compound; system; method; remark; energy change of the surface reaction, each species adsorbed on its own [eV]
the reaction Cu(acac)* → Cu(CH3C(O)CHC(CH2)O)* + H* on Al/Cu-terminated η2-CuAl(001) (axes b < c < a); acac: acetylacetonate; rev-vdW-DF2; this method puts whole depositions too far uphill; -0.24